Calculated properties

Ba2Nb5O9 in P4/mmm, +2.25% biaxial strain in the (100) plane, other dimensions held
functional: r2SCAN+D3(BJ)+SOC
electronic DOS in a window of about ±0.4 eV centered on the Fermi energy: 0.181 states/eV per atom
strain energy: 18.56 meV atom⁻¹
⟨σ∥⟩ (tension positive): 9.345 GPa

Ge2C in C2221
functional: r2SCAN+rVV10
electronic DOS in a window of about ±0.4 eV centered on the Fermi energy: 0.055 states/eV per atom

AuCr2Se4 in Fd-3m
functional: N12
electronic DOS in a window of about ±0.4 eV centered on the Fermi energy: 0.389 states/eV per atom
spin polarization P close to the Fermi level: 59.02 %
largest local magnetic moment (spin contribution): 2.688 μB

Zn6Rh3Ta2Hf in Cmm2
functional: DFT-HSE06
electronic DOS in a window of about ±0.4 eV centered on the Fermi energy: 0.336 states/eV per atom

Pb2W2S5Se3 in P3m1
functional: rev-vdW-DF2
electronic DOS in a window of about ±0.4 eV centered on the Fermi energy: 0.523 states/eV per atom

Ni6Sc4SiGe in P-3m1, -0.8% axial strain in the [11-20] direction
functional: DFT-PBEsol
electronic DOS in a window of about ±0.4 eV centered on the Fermi energy: 0.611 states/eV per atom
strain energy: 0.650 meV atom⁻¹
axial stress under uniaxial loading (tensile positive): -1.991 GPa

W4NbS9Te in R3m
functional: vdW-DF-C09
electronic DOS in a window of about ±0.4 eV centered on the Fermi energy: 0.173 states/eV per atom

Pt5S2Se4Te4 in P3m1
functional: r2SCAN+D3(BJ)
electronic DOS in a window of about ±0.4 eV centered on the Fermi energy: 0.305 states/eV per atom

Ti3C2Si MAX phase, P = 6 GPa
functional: DFT-HSE06
electronic DOS in a window of about ±0.4 eV centered on the Fermi energy: 0.245 states/eV per atom

Pt4WMoSi6 in Pm
functional: DFT-HSE06
electronic DOS in a window of about ±0.4 eV centered on the Fermi energy: 0.149 states/eV per atom

Ca4La4Sb3As in Amm2
functional: DFT-PBEsol
electronic DOS in a window of about ±0.4 eV centered on the Fermi energy: 0.693 states/eV per atom

MoTiW2Te8 in Pmm2
functional: TM
electronic DOS in a window of about ±0.4 eV centered on the Fermi energy: 0.461 states/eV per atom

Mn12Ge5 in R32
functional: BEEF-vdW
remark: doubtful
electronic DOS in a window of about ±0.4 eV centered on the Fermi energy: 0.945 states/eV per atom
spin polarization P close to the Fermi level: -0.53 %
largest local magnetic moment (spin contribution): 2.073 μB

double perovskite IrCaSr2O6
functional: OFR2
remark: not the ground state
electronic DOS in a window of about ±0.4 eV centered on the Fermi energy: 0.280 states/eV per atom
spin polarization P close to the Fermi level: 38.74 %

InGaAlTe4 in I-4
functional: DFT-r2SCAN
electronic DOS in a window of about ±0.4 eV centered on the Fermi energy: 0.250 states/eV per atom

Mg2Sc2Pd3Pt9 in I4/mmm
functional: HISS
electronic DOS in a window of about ±0.4 eV centered on the Fermi energy: 0.614 states/eV per atom

Y2LaO4 in Cmcm
functional: DFT-HSE06
electronic DOS in a window of about ±0.4 eV centered on the Fermi energy: 0.128 states/eV per atom

ordered Au2Se0.5S0.5 in R-3m
functional: DFT-PBEsol
electronic DOS in a window of about ±0.4 eV centered on the Fermi energy: 0.509 states/eV per atom

NbPt6Zn in Cmmm
functional: DFT-PBEsol
electronic DOS in a window of about ±0.4 eV centered on the Fermi energy: 0.480 states/eV per atom
total energy with respect to the P4/mmm-ordered phase: 22.91 meV atom⁻¹

In5Cu8Ni in Amm2
functional: DFT-r2SCAN
electronic DOS in a window of about ±0.4 eV centered on the Fermi energy: 0.276 states/eV per atom

CoIr5 in Amm2, ↑↑↓↓
functional: DFT-r2SCAN
electronic DOS in a window of about ±0.4 eV centered on the Fermi energy: 1.069 states/eV per atom
largest local magnetic moment (spin contribution): 2.006 μB

Zr3SnSe6Te2 in P1
functional: EV93
electronic DOS in a window of about ±0.4 eV centered on the Fermi energy: 0.217 states/eV per atom

InGeTe2 in R-3m
functional: DFT-PBEsol
electronic DOS in a window of about ±0.4 eV centered on the Fermi energy: 0.395 states/eV per atom

Mo3Co4Ni5 in P4/mmm
functional: DFT-r2SCAN
electronic DOS in a window of about ±0.4 eV centered on the Fermi energy: 1.271 states/eV per atom